compound, case, theory, remark, result
"Ru(0001), with a quarter layer of O in hcp hollows (2×2)", "C atom (bonded to 3 H and C; 2.8 Å above the adsorbate-free surface's top heavy atom; one of 2 alike) of intact adsorbed Mo(NtBu)2(NMe2)2, coverage 0.57 per nm²", r2SCAN+rVV10, -, d_C-H 1.09 Å; d_C-C 1.53 Å
"hydroxylated monoclinic ZrO2(-111), with 2.3 terminal OH, 2.3 bridging OH and 2.3 H2O per nm²", "C atom (in C2H6In; bonded to 3 H and In; one of 2 alike) of the adsorbed product of the step O-H* + InMe3 → O-InMe2* + CH4, coverage 0.75 per nm²", r2SCAN+rVV10, the product may have lower forms, d_C-H 1.09 Å; d_C-In 2.15 Å; z − z(top heavy atom of the adsorbate-free surface) 2.5 Å
α-cristobalite SiO2(101) with 4.9 single silanols per nm², "C atom (in a molecule with no bond to the surface; bonded to 3 H and N; one of 3 alike) of intact adsorbed AlH3(NMe3), coverage 0.61 per nm²", r2SCAN+rVV10, -, d_C-H 1.09 Å; d_C-N 1.48 Å; z − z(top heavy atom of the adsorbate-free surface) 2.5 Å
hydroxylated α-Al2O3 (0001) facet with bridge-bonded OH at a surface concentration of 15.3/nm², "C atom (in C4H10AlO4; bonded to H, O and 2 C) of the adsorbed product of the step O-AlMe(OiPr)* + O3 → O-Al(OiPr)(OOOMe)* (earlier: AlMe2(OiPr) monomer binds at O-H and loses Me as CH4), adsorbate coverage of 0.73 per nm²", r2SCAN+rVV10, the product may have lower forms, d_C-H 1.10 Å; d_C-O 1.41 Å; smallest bonded C–C distance 1.52 Å; longest C–C bond length 1.53 Å; z − z(top heavy atom of the adsorbate-free surface) 3.4 Å